{"compound": "surface-bound AlF2I on aluminum-terminated Al3Ta(110)", "method": "detailed balance with unit sticking on r2SCAN+rVV10//rev-vdW-DF2", "remark": "the same calculation in rev-vdW-DF2 missed its lab check on binding energies", "log10 of the desorption rate constant in s⁻¹ at 200 °C": -11.3, "log10 of the desorption rate constant in s⁻¹ at 300 °C": -6.3, "log10 of the desorption rate constant in s⁻¹ at 400 °C": -2.8}
{"compound": "O3 adsorbed on Ru(10-15)", "method": "detailed balance with unit sticking on RPBE//rev-vdW-DF2", "remark": "the same calculation in rev-vdW-DF2 missed its lab check on binding energies; some starts fell apart, so it may be short-lived", "log10 of the desorption rate constant in s⁻¹ at 200 °C": -19.0, "log10 of the desorption rate constant in s⁻¹ at 300 °C": -13.0, "log10 of the desorption rate constant in s⁻¹ at 400 °C": -8.7}
{"compound": "Si-terminated MoSi2(10-11) slab (hexagonal bulk structure) with O2 adsorbed", "method": "detailed balance with unit sticking on optB88-vdW//rev-vdW-DF2", "remark": "the same calculation in rev-vdW-DF2 missed its lab check on binding energies", "log10 of the desorption rate constant in s⁻¹ at 200 °C": -14.1, "log10 of the desorption rate constant in s⁻¹ at 300 °C": -8.8, "log10 of the desorption rate constant in s⁻¹ at 400 °C": -5.1}
{"compound": "NH3_ads on iridium (211)", "method": "detailed balance with unit sticking on rev-vdW-DF2", "remark": "this method missed its lab check on binding energies", "log10 of the desorption rate constant in s⁻¹ at 200 °C": 1.0, "log10 of the desorption rate constant in s⁻¹ at 300 °C": 3.4, "log10 of the desorption rate constant in s⁻¹ at 400 °C": 5.2}
{"compound": "Al(CH3)2F_ads on molybdenum (321)", "method": "detailed balance with unit sticking on RPBE//rev-vdW-DF2", "remark": "the same calculation in rev-vdW-DF2 missed its lab check on binding energies", "log10 of the desorption rate constant in s⁻¹ at 200 °C": 5.2, "log10 of the desorption rate constant in s⁻¹ at 300 °C": 7.5, "log10 of the desorption rate constant in s⁻¹ at 400 °C": 9.1}
{"compound": "Al(CH2CHCH2)(N(CH3)2)2 adsorbed on Al/Co-terminated CoAl(110)", "method": "detailed balance with unit sticking on r2SCAN+rVV10//rev-vdW-DF2", "remark": "the same calculation in rev-vdW-DF2 missed its lab check on binding energies; the program warned about an electronic state; the slab's lower magnetic state isn't used", "log10 of the desorption rate constant in s⁻¹ at 200 °C": -16.1, "log10 of the desorption rate constant in s⁻¹ at 300 °C": -9.3, "log10 of the desorption rate constant in s⁻¹ at 400 °C": -4.7}
{"compound": "AlH(CH3)I adsorbed on the Al-terminated (110) surface of γ-TiAl", "method": "detailed balance with unit sticking on r2SCAN+rVV10//rev-vdW-DF2", "remark": "the same calculation in rev-vdW-DF2 missed its lab check on binding energies; some starts fell apart, so it may be short-lived; the slab's lower magnetic state isn't used", "log10 of the desorption rate constant in s⁻¹ at 200 °C": -3.8, "log10 of the desorption rate constant in s⁻¹ at 300 °C": -0.1, "log10 of the desorption rate constant in s⁻¹ at 400 °C": 2.5}
{"compound": "surface-bound SiI2 on silicon-terminated Mo3Si(110)", "method": "detailed balance with unit sticking on r2SCAN+rVV10//rev-vdW-DF2", "remark": "the same calculation in rev-vdW-DF2 missed its lab check on binding energies; some starts fell apart, so it may be short-lived", "log10 of the desorption rate constant in s⁻¹ at 200 °C": -14.8, "log10 of the desorption rate constant in s⁻¹ at 300 °C": -9.3, "log10 of the desorption rate constant in s⁻¹ at 400 °C": -5.4}